Within ωB97M-V/C-PCM//B3LYP-D4, Si(OH)3–CH3 + H3O⁺(aq) (Si–C acid hydrolysis, low-k OSG cluster model) (no extra explicit H2O, [etchant] = 1 M, direct route, no adduct) (remark: this method missed its lab check; a structure keeps a stray imaginary mode; with so few waters the separated reactants lie too high, so the etchant seems too reactive) is found to have a G(reactant complex) − G(separated reactants) at 25 °C of -18.9 kJ/mol.
the aqueous cleavage of the Sc-O bond of Sc(OH)F(H2O)-OSc(OH)2(H2O) (a cluster model of Sc2O3) by H3PO4 (3 further explicit waters, etchant at 1 mol/L, a path on which the metal first binds the new group) was studied in LC-ωPBE-D3(BJ)/SMD//B3LYP-D4 (remark: this method missed its lab check; includes the metal's uptake of water; the metal may hold too few waters; forms with a further bridge, which can be much lower, were left out), where its G(reactant complex) − G(separated reactants) at 25 °C equals -121.0 kJ/mol, its G(TS1) − G(separated reactants) for Sc–O formation at 25 °C equals -110.4 kJ/mol, its G(first intermediate) − G(separated reactants) at 25 °C (intermediate with the bond intact and a new non-water group on the metal) equals -152.1 kJ/mol, its relative free energy of TS2 at 25 °C (Sc-O bond formation, separated reactants taken as zero) equals -128.2 kJ/mol and its Gibbs free energy of the second intermediate (bond intact, new non-water ligand on the metal) relative to the separated reactants at 25 °C equals -151.1 kJ/mol.
the aqueous cleavage of the Si-O bond of Si(OSiH3)3-OSiH3 (a cluster model of SiO2) by H3PO4 with H3O⁺ (3 further explicit waters, etchant at 1 mol/L, its parts already together, associative path) was studied in PBE0-D3(BJ)/SMD//B3LYP-D4 (remark: this method missed its lab check), where its G(reactant complex) − G(separated reactants) at 25 °C equals 34.9 kJ/mol, its ΔG‡(TS1) relative to separated reactants (Si–O formation + 2 H transfers, 25 °C) equals 74.9 kJ/mol, its ΔG(separated reactants → intermediate adduct) at 25 °C equals 70.1 kJ/mol, its Gibbs free energy of TS2 (Si–O bond cleavage) relative to the separated reactants at 25 °C equals 83.1 kJ/mol and its free energy of the product complex with respect to the isolated reactants at 25 °C equals 30.3 kJ/mol.
Within ωB97M-V/C-PCM//B3LYP-D4, the reaction of neutral HF with SiF3-CH2F in water that breaks the Si-C bond (cluster model of an as-made or post-plasma low-k film) (3 additional explicit water molecules, 1 M etchant, associative mechanism) (remark: this method missed its lab check) is found to have a G(reactant complex) − G(separated reactants) at 25 °C of 26.3 kJ/mol, a Gibbs energy of the first transition state relative to the separated reactants (Si-F forms, Si-O forms and H transfer, 25 °C) of 76.0 kJ/mol, a ΔG(separated reactants → intermediate adduct) at 25 °C of 36.4 kJ/mol, a Gibbs free energy change ΔG on going from the separated reactants to the second TS (Si–C scission and hydrogen transfer) at 25 °C of 133.5 kJ/mol and a free energy of the product complex with respect to the isolated reactants at 25 °C of -96.7 kJ/mol.
Within LC-ωPBE-D3(BJ)/SMD//B3LYP-D4, the Sn–O bond-breaking reaction of HF with the Sn(CH3)(OH)2-OSn(OH)2CH3 cluster (Sn-oxo photoresist model) in water (microsolvated by 3 extra waters, 1 mol/L etchant, metal binds the entering ligand first) (remark: this method missed its lab check; includes the metal's uptake of water; the metal may hold too few waters; forms with a further bridge, which can be much lower, were left out) is found to have a G(reactant complex) − G(separated reactants) at 25 °C of -20.1 kJ/mol, a ΔG of the intermediate vs. separated reactants (bond intact, new ligand other than H2O on the metal, 25 °C) of -48.1 kJ/mol, a Gibbs free energy of TS2 (Sn–O bond cleavage) relative to the separated reactants at 25 °C of -21.9 kJ/mol and a free energy of the product complex with respect to the isolated reactants at 25 °C of -33.3 kJ/mol.
Within ωB97M-V/SMD//B3LYP-D4, H3PO4 attack on a Ga(OH)2(H2O)-PH2 cluster representing GaP with Ga–P bond rupture in aqueous medium (microsolvated by 4 extra waters, 1 mol/L etchant, metal binds the entering ligand first) (remark: this method missed its lab check; includes the metal's uptake of water; the metal may hold too few waters) is found to have a G(reactant complex) − G(separated reactants) at 25 °C of -24.0 kJ/mol, a G(TS1) − G(separated reactants) for Ga–O formation at 25 °C of 0.6 kJ/mol, a G(first intermediate) − G(separated reactants) at 25 °C (intermediate with the bond intact and a new non-water group on the metal) of -35.2 kJ/mol, a G_rel of the 2nd TS (H transfer, 25 °C, reference: reactants at infinite separation) of 30.8 kJ/mol, a Gibbs free energy of the second intermediate (bond intact, new non-water ligand on the metal) relative to the separated reactants at 25 °C of -6.2 kJ/mol and a free energy of the product complex with respect to the isolated reactants at 25 °C of -35.0 kJ/mol.
the aqueous cleavage of the Si-F bond of Si(OH)3-F by acid hydrolysis with H3O⁺ (4 further explicit waters, etchant at 1 mol/L, associative path) was studied in PBE0-D3(BJ)/SMD//B3LYP-D4 (remark: this method missed its lab check; probably too high, as the hydronium must stay beside the bond), where its G(reactant complex) − G(separated reactants) at 25 °C equals 14.0 kJ/mol, its G(TS1) − G(separated reactants) for Si–O formation at 25 °C equals 48.4 kJ/mol, its ΔG(separated reactants → intermediate adduct) at 25 °C equals 42.2 kJ/mol, its Gibbs free energy of TS2 (Si–F bond cleavage with 3 H transfers) relative to the separated reactants at 25 °C equals 87.3 kJ/mol and its free energy of the product complex with respect to the isolated reactants at 25 °C equals 41.5 kJ/mol.
the wet-etch step in which water, helped by NH3, breaks the Si-Si bond of SiF2-Si on an edge of a ten-atom silicon cluster terminated by H (cluster model of the (100) Si face) (3 additional explicit water molecules, 1 M etchant, associative mechanism) was studied in ωB97M-V/C-PCM//B3LYP-D4 (remark: this method missed its lab check), where its G(reactant complex) − G(separated reactants) at 25 °C equals 32.3 kJ/mol, its G(TS1) − G(separated reactants) for Si–O formation at 25 °C equals 33.9 kJ/mol, its free-energy difference at 25 °C (first intermediate, an adduct, minus separated reactants) equals 19.3 kJ/mol, its G_rel of the 2nd TS (H transfer, 25 °C, reference: reactants at infinite separation) equals 22.7 kJ/mol, its G(INT2, adduct) − G(separated reactants) at 25 °C equals -12.7 kJ/mol and its ΔG_rel(TS3) vs. separated reactants, Si-Si dissociation, 25 °C equals 10.4 kJ/mol.
Within PBE0-D3(BJ)/SMD//B3LYP-D4, H2SO4 attack on a MoO2(OH)-OMoO2OH cluster representing MoO3 with Mo–O bond rupture in aqueous medium (with 3 extra waters treated explicitly, 1 mol L⁻¹ preassembled etchant, metal first coordinates the incoming group) (remark: this method missed its lab check; includes the metal's uptake of water; the metal may hold too few waters; forms with a further bridge, which can be much lower, were left out) is found to have a G(reactant complex) − G(separated reactants) at 25 °C of 4.7 kJ/mol, a G(first intermediate) − G(separated reactants) at 25 °C (intermediate with the bond intact and a new non-water group on the metal) of 15.4 kJ/mol, a G_rel of the 2nd TS (H transfer, 25 °C, reference: reactants at infinite separation) of 39.9 kJ/mol, a Gibbs free energy of the second intermediate (bond intact, new non-water ligand on the metal) relative to the separated reactants at 25 °C of 26.2 kJ/mol and a free energy of the third transition state (Mo-O bond breaking) with respect to the isolated reactants at 25 °C of 53.6 kJ/mol.
Within ωB97M-V/SMD//B3LYP-D4, the cleavage of the In–P bond by aqueous OH⁻ in the In(OH)2(H2O)-PH2 cluster model of InP (microsolvated by 4 additional H2O, c(etchant) = 1 mol/L, bond hydrolysis) (remark: this method missed its lab check; includes the metal's uptake of water; the metal may hold too few waters) is found to have a G(reactant complex) − G(separated reactants) at 25 °C of -39.6 kJ/mol, a Gibbs energy of the first transition state relative to the separated reactants, In-P breaks, 25 °C of 60.5 kJ/mol, a Gibbs energy of the intermediate with respect to the separated reactants at 25 °C, broken-bond species with no new non-water group on the metal of 50.3 kJ/mol, a G_rel of the 2nd TS (H transfer, 25 °C, reference: reactants at infinite separation) of 57.7 kJ/mol and a free energy of the product complex with respect to the isolated reactants at 25 °C of -11.1 kJ/mol.
Within r²SCAN-D4/SMD//B3LYP-D4, the aqueous oxidation of the Si-Si bond of SiH(OSiH3)2-SiH3 (a cluster model of silicon's native oxide) by peracetic acid with HF (3 extra waters included explicitly, relative to the preassociated etchant at 1 M, multistep oxidation path) (remark: this method missed its lab check) is found to have a G(reactant complex) − G(separated reactants) at 25 °C of 28.4 kJ/mol, a ΔG‡(TS1) relative to separated reactants (Si–O formation + 3 H transfers, 25 °C) of 60.3 kJ/mol, a ΔG(separated reactants → intermediate adduct) at 25 °C of 55.7 kJ/mol, a G(TS2) − G(separated reactants) for Si–O bond making, Si–Si and O–O bond breaking and H transfer at 25 °C of 60.3 kJ/mol and a free energy of the product complex with respect to the isolated reactants at 25 °C of -517.5 kJ/mol.
Within ωB97M-V/SMD//B3LYP-D4, aqueous Ge-Ge bond oxidation with H2O2 as the oxidant in the Ge(GeH3)(SiH3)(OH)-GeH3 cluster used to model SiGe (microsolvated by 3 additional waters, 1 mol/L etchant, concerted oxidation) (remark: this method missed its lab check) is found to have a G(reactant complex) − G(separated reactants) at 25 °C of 19.9 kJ/mol, a ΔG‡ relative to separated reactants for 2 Ge-O bonds forming, Ge-Ge bond breaking and O-O bond breaking, 25 °C of 149.2 kJ/mol and a free energy of the product complex with respect to the isolated reactants at 25 °C of -349.1 kJ/mol.